We ran HSE06@PBE on CsAg3O2 (space group P-3m1) (+1.6% biaxial strain in the (0001) plane) and found that its calculated lowest direct bandgap is 2.663 eV.

When barium neodymium protactinium oxide (Ba₂NdPaO₆) (space group Fm3̄m) is calculated with DFT (PBEsol), the conduction-band effective mass is 1.99 m0.

When barium strontium titanium oxide (BaSrTi₂O₆) (space group Fm3̄m) (-4.5% biaxial strain in the (001) plane) is calculated with DFT (PBE), the mean atomic volume is 12 Å^3/atom.

We ran DFT (PBE) on GeMgN₂ (space group R3̄m) (remark: doubtful: the gap is so narrow that the bands may be inverted) and found that its conduction-band effective mass is 0.18 m0.